Simulation summary

## a single Mo adatom at an A step (with a square microfacet) of Au(111)
transition-state theory on r²SCAN+rVV10 results
remark: this method missed its lab check on barriers; the adatom is metastable, as it's lower once it enters or rearranges the surface
per-path rate constant for interlayer hopping down the step at 25 °C: 500000 s⁻¹
per-path rate constant for interlayer hopping down the step at 100 °C: 1e+07 s⁻¹
per-path rate constant for interlayer hopping down the step at 250 °C: 3.3e+08 s⁻¹
per-path rate constant for interlayer hopping down the step at 400 °C: 2.2e+09 s⁻¹